First-principles data

Crystal; Symmetry; System; Theory; Remark; Result
KGa3; I-4m2; -; r2SCAN meta-GGA; -; "percent change of axes for 1 percent of volume (a) 0.35; percent change of axes for 1 percent of volume (c) 0.30"
zincblende ZnPo; -; -; r2SCAN + spin-orbit coupling; The undoped crystal's own electrons and holes change the coefficient by 10 μV/K or more up to 10¹⁹ per cm³ at 300 K, up to 10¹⁹ at 600 K and up to 10²⁰ at 900 K, and the second set's often at heavier doping and lower temperature too. Those values, of which some even have their sign reversed, hang on the gap, and on giving electrons and holes the same relaxation time. r2SCAN can close a real gap. HSE06 gives these bands no gap; "undoped Seebeck coefficient (300 K) -63 μV/K; undoped Seebeck coefficient (600 K) -56 μV/K; undoped Seebeck coefficient (900 K) -55 μV/K"
ordered MoTe0.5Se1.5; P-6m2; at a temperature of 600 K; r2SCAN+rVV10; -; "median speed (heat carriers along the worst direction) 1.4 km/s; median lifetime (heat carriers along the worst direction) 66 ps"
berlinite (AlPO4); P3121; conduction electrons; HSE06 + spin-orbit coupling; -; "Seebeck coefficient at 300 K (doping 1e+18 per cm³) -405 μV/K; Seebeck coefficient at 300 K (doping 1e+19 per cm³) -214 μV/K; Seebeck coefficient at 300 K (doping 1e+20 per cm³) -70 μV/K"